tetragonal dimolybdenum nitride (Mo2N) (I4_1/amd), unsupported (101) film with a thickness of 0.37 nm, made, 6-layer slab, Mo-terminated on both sides, surface layer 0.94 Å above the next Mo/N layer before relaxation / r2SCAN meta-GGA (remark: magnetic here, unlike the bulk, perhaps spuriously) / largest atomic magnetic moment 0.38 μB / lowest atomic magnetic moment (negative if opposed to the largest) 0.00 μB / net sum of the atomic magnetic moments (per 6-atom cell) 1.14 μB
the gas-phase reaction HfCl3(NHMe) → HfHCl3 + HN=CH2 / CCSD(T)//PBE0-D3(BJ) (remark: not checked against measurements) / reaction enthalpy at 298 K 236.6 kJ/mol
OH-terminated amorphous SiO2 (4.1 OH nm⁻²), reaction O-H* + SiH3(NSi2H6) → O-SiH2(NSi2H6)* + H2, 1.45 nm² supercell / r2SCAN+rVV10 (remark: one patch of a glass that a learned potential made; the slab has a lower form) / length of the new Si-O bond in the product 1.66 Å / length of the new H-O bond in the product 0.97 Å
aqueous [VO(NH3)(H2O)4]²⁺, octahedral, doublet / B3LYP-D4/C-PCM with no outer waters / O-H bond length of the most positive H 0.973 Å / zero-point energy 373.0 kJ/mol / coordination number of V 6
gaseous ZnCpMe⁺, doublet, rearranged, cation of: (cyclopentadienyl)(methyl)zinc / ωB97X-D3(BJ) / Hirshfeld charge on the Zn atom 0.59 e / Hirshfeld spin population on the Zn atom 0.02
hydroxylated (-111) surface of monoclinic HfO2 with 2.3 terminal and 2.3 bridging OH groups per nm², C atom (in C4H10O3P; bonded to 3 H and C) of reacted BuPO3H2 (split into C4H10O3P (on Hf) and H (on O)), at a coverage of 0.76/nm² / PBEsol ΔSCF on r2SCAN+rVV10 geometries (remark: its lab check passed, but had no case like this; other products may be lower) / core-level C 1s binding energy (from the vacuum level of the adsorbate-free surface, calibrated to one measured line) 290.34 eV
the reaction CHCHCHC* → CHCHC* + CH* on Ir(111) / harmonic transition-state theory on r2SCAN+rVV10//rev-vdW-DF2 (remark: the same calculation in rev-vdW-DF2 missed its lab check on barriers) / log10 of the forward rate constant in s⁻¹ (200 °C) 4.0 / log10 of the forward rate constant in s⁻¹ (300 °C) 5.7 / log10 of the forward rate constant in s⁻¹ (400 °C) 6.8 / log10 of the backward rate constant in s⁻¹ (300 °C, per site at unit coverages) 2.2
layer of surface-bound SiCl on a (110) slab of tetragonal MoSi2 terminated by both Mo and Si atoms, surface cell area 1.25 nm² / RPBE//rev-vdW-DF2 (remark: not checked against measurements; at best metastable in rev-vdW-DF2) / mean formation energy per adsorbate (8.8 per nm², against SiH4(g), HCl(g) and H2(g)) -0.64 eV
boron at a Σ13 (431)[-111] symmetrical tilt grain boundary in body-centered cubic molybdenum, interstitial solute, areal density 0.99 nm⁻² / LAK + Landauer transport (remark: the same calculation in r2SCAN missed its lab check on pure metals' clean boundaries; may not be converged) / specific resistance added to the clean boundary's -0.018 fΩ m² / specific resistance 0.844 fΩ m² / mean electron reflection probability 49.1 % / Landauer conductance per area 0.5810 ×10¹⁵ S/m²
beta-Ga2O3 (C2/m), interstitial O, charge 0, on the O site with 3 Ga at 1.84 to 1.94 Å, atom: O with 1 O at 1.45 Å and 2 Ga at 1.86 to 1.92 Å, bonded to the defect's own O / r2SCAN meta-GGA / Bader charge of O (ground state) -0.75 e / change in the Bader charge of O (from the perfect crystal) 0.55 e
interstitial C at the Σ7 (321)[-111] symmetric tilt grain boundary in CsCl-type RuAl, solute coverage 1.0 atoms/nm² / DFT (PBEsol) (remark: not checked against measurements) / segregation energy from the same sort of site in bulk RuAl (negative if bound) (most stable site) -1.22 eV
amorphous Si3N4 with 4.3 NH2 and 4.3 NH per nm², trichloro(cyclopentadienyl)hafnium adsorbed, 1.16 nm² cell, gas at 10 Pa / transition-state theory on ωB97M-V//r2SCAN+rVV10 (remark: not checked against measurements; one patch of a glass that a learned potential made; the slab has a lower form) / log10 of the equilibrium fractional coverage by the intact molecule, ignoring reactions (250 °C) -1.1